Computed values

[r²SCAN-D4//ωB97X-D3(BJ)] association complex formed by TiH3I and SiH4 in the gas phase before they exchange ligands to yield TiH4 and SiH3I, multiplicity: singlet (remark: not checked against measurements): H(298 K) − ΣH(free reactants, 298 K) = -46.1 kJ mol⁻¹
[ωB97M-V//ωB97X-D3(BJ)] reactant adduct in the vapor-phase protolysis step Ta(CH3)2(OH)Cl2 + H2O → Ta(CH3)(OH)2Cl2 + CH4, multiplicity: singlet (remark: not checked against measurements): H(298 K) − ΣH(free reactants, 298 K) = -35.5 kJ mol⁻¹